| Formula | Space group | Functional | Remark | Highest Γ-point phonon frequency [cm⁻¹] |
|---|---|---|---|---|
| V5CuCo4 | P4/mmm | PBEsol | without LO-TO splitting | 302 |
| In2Tl2Al3As7 | R3m | SevenNet-0 (machine-learned potential) | without LO-TO splitting | 306 |